Calculated properties

With r²SCAN, we obtain for rhombohedral RhMgCa2O6 (No. 148) (biaxial ε_∥ = -1.2%, (0001) plane) (remark: not the ground state) a volume of 11.3 Å³ per atom.

Calculations on tetragonal ordered Hf0.5Ti2.5Ge2 (No. 83) with PET-OMat-S (machine-learned potential) yield a formation energy of -0.65 eV per atom.

With HSE03+SOC, we obtain for CoAgCu2Al6 (P3m1) a computed band gap of 0.00 eV.

Calculations on orthorhombic KAsHf2O6 (No. 38) with GGA-PBEsol yield a formation energy of -2.68 eV per atom.